Sr₂SbSnP (space group P2₁/m) by PBEsol -> shear modulus (VRH average) 12.78 GPa, Hill-averaged Young's modulus 34.06 GPa, Poisson's ratio νH in the Hill approximation 0.333, longitudinal wave velocity of the polycrystalline aggregate 3.334 km/s, polycrystalline shear wave velocity 1.669 km/s
WRh₃ (100) surface (space group Pmmn), 10.8 Å thick film by HSE06 (remark: doubtful: it includes the strain energy of another functional's geometry) -> surface energy per unit area 2.75 J/m²
Pt₅Cu (space group Cmmm), neutral Pt vacancy (V_Pt) (site 1 of 3), supercell of 36 atoms, under platinum-rich conditions by vdW-DF-C09 (remark: doubtful: it includes the strain energy of another functional's geometry) -> formation enthalpy 2.01 eV
Sc₄Zr₅ (101) surface (space group I4/mmm), 8.1 Å thick film by r2SCAN -> WF 3.26 eV